{"formula": "ordered In0.5Ga0.5N", "sg": "R3m", "case": "under uniaxial strain of +3.6% in the [0001] direction", "xc": "DFT-PBEsol", "strain energy Es [meV/atom]": 14.51, "σ (uniaxial, tension positive) [GPa]": 9.811}